Computed values

With LAK ΔSCF on r²SCAN geometries, we obtain for a Ga atom (neighbours O at 1.82, 1.83 and 1.84 Å; H at 1.60 Å; nearest metal Ga at 2.84 Å; 1.6 Å from the defect) at an O vacancy holding one H (charge -1; as H on metal; the missing O was bonded to 1 Ga and 2 Zn; nearest metals Zn at 1.9 Å, Ga at 2.0 Å, Zn at 2.1 Å, Ga at 2.6 Å and Zn at 2.9 Å) in a-InGaZnO4 (remark: not checked against measurements; a learned potential made the glass; metals trap two of the electrons, and in HSE06 such forms are almost never as stable as charge +1; includes a lasting rearrangement of the glass; without the cell's charged background, about 0.2 eV higher per unit of positive charge) an EB(Ga 2p) − ⟨EB(Ga 2p, defect-free film)⟩ of -0.10 eV.
Calculations on boron at the silicon position in WSi2 in I4/mmm, No. 139 with LAK + defect scattering theory (remark: not checked against measurements; only the initial slope, as a whole at.% may add far less; may not be converged with the cell's size) yield an average residual resistivity per at.% over crystal directions, dilute limit of 9.45 μΩ cm per at.%.